Computed values

Formula & Space group & Case & Theory & Remark & Local p-channel spin population (PAW-sphere projection) [electrons] \\
\hline
monoclinic hafnium oxide & P21/c & W–Mg complex (W_Hf–Mg_Hf), charge +1, spin 1/2, about C1 symmetry, nucleus: O with 1 Mg at 2.01 Å and 2 Hf at 2.01 to 2.05 Å, 2.75 Å from the atom with the most spin & HSE06 hybrid DFT & this charge is never the stable one & 0.023 \\
monoclinic ZrO2 & P21/c & C on O's site next to C on O's site, charge -1, spin 1/2, on the O site with 4 Zr at a mean 2.21 Å and the O site with 3 Zr at a mean 2.09 Å, about C1 symmetry, nucleus: O with 3 Zr at 2.03 to 2.16 Å, 2.99 Å from the atom with the most spin & HSE06 hybrid DFT & this charge is never the stable one & 0.014 \\